Ga2O3 (C2/m), cleavage through a sheet of interstitial H in the (100) plane, β-gallia-type structure, axes b < c < a, β = 104°, 5.64 H per nm² or 1 per primitive cell of the plane, neutral cell, cut between atomic planes 1.83 Å apart, with O outermost on both sides by DFT (r2SCAN) (remark: on a k-mesh that may miss the band edges) -> calculated electronic band gap (cleaved without relaxation, surfaces far apart) 0.00 eV